{"compound": "BaO6Te2", "space_group": "Cmcm, no. 63", "system": "start: r²SCAN", "method": "GW (G0W0@r2SCAN)", "theoretical band gap [eV]": 4.10}
{"compound": "barium ytterbium fluoride BaYbF4", "space_group": "I4_1/amd, no. 141", "method": "HSE", "theoretical band gap [eV]": 2.16}